Calculated properties

At the MACE-MPA-0 (machine-learned potential) level, Sc at the Zr position (Sc_Zr) in ZrPd₆In [P4/mmm] (site fraction 1/4) shows a ΔE_sub of 0.00 eV. According to PBEsol, the (112̄0) face of MoGeO₂ [R3̄m] (4.2 Å thick film) (remark: doubtful) has an average DOS within approximately ±0.2 eV of the Fermi level of 0.491 states/eV per atom. At the r2SCAN level, a neutral N vacancy in Ba3SnN [Pm-3m] (40-atom cell) (remark: doubtful) shows an average DOS within approximately ±0.4 eV of the Fermi level of 0.970 states/eV per atom. According to TM, CaRh₄P₃ [P4/mmm] has an average DOS within approximately ±0.4 eV of the Fermi level of 0.374 states/eV per atom. According to PBEsol, a (001) film of PtPd₈Sn₂ (thickness: approx. 12 Å, indexing: ordered cell, substitution: Ni for outermost Pd) has a work function φ of 4.58 eV. According to r2SCAN, Zn at the Ga position (Zn_Ga) in LaPd₂Ga [R3̄m] (site fraction 1/8) has an average DOS within approximately ±0.4 eV of the Fermi level of 0.519 states/eV per atom. At the r2SCAN level, the (112̄0) face of Ge₂Si₇C [R3m] (3.7 Å thick film) shows a mean NN distance of 2.179 angstrom, a slab thickness d between the centres of the outermost atoms of 3.432 angstrom and a shortest interatomic distance d_min of 1.831 angstrom. According to HSE06, the (100) face of CsRbOsO₄ [I4̄] (16.6 Å thick film) has a calculated lowest direct bandgap of 2.322 eV. According to r2SCAN, Ga4Al2P3Sb2As [R3] has an atomic volume of 23.4 Å3/atom. According to LDA, Rb₂AgRhCl₆ [P3̄m1] (remark: doubtful: it includes the strain energy of another functional's geometry) has an enthalpy of formation of -1.41 eV per atom. According to LDA, the (110) surface of BaSr4Zn [P4/mmm] (8.5 Å film) (remark: doubtful) has an average DOS within approximately ±0.2 eV of the Fermi level of 0.997 states/eV per atom. According to PBEsol, a neutral Ba-on-Sr antisite defect (Ba_Sr) (site 2 of 2) in ordered Ba₀.₂₅Sr₀.₇₅S [Cmmm] (48-atom supercell, referenced to the pure elements) has an energy of formation of 0.12 eV. At the MACE-MPA-0 (machine-learned potential) level, Cs3PtO4 [I4/mmm] shows an enthalpy of formation of -1.19 eV per atom. According to r²SCAN+D3(BJ), a sheet of SiSSe [P2₁/c] (layer count 3) has an ionization potential of 6.42 eV. At the PBEsol+DMFT level, Bi at the Pt position (Bi_Pt) in L12 Fe₃Pt (site fraction 1/8) shows a maximum PM-phase persistent d-shell moment of 1.898 μ_B and a highest instantaneous on-site magnetic moment of the d electrons of 2.452 μ_B. According to LDA, a sheet of CdMn₂Br₆ [C2/m] (1 ML) has a net spin moment of 1.11 μ_B/atom.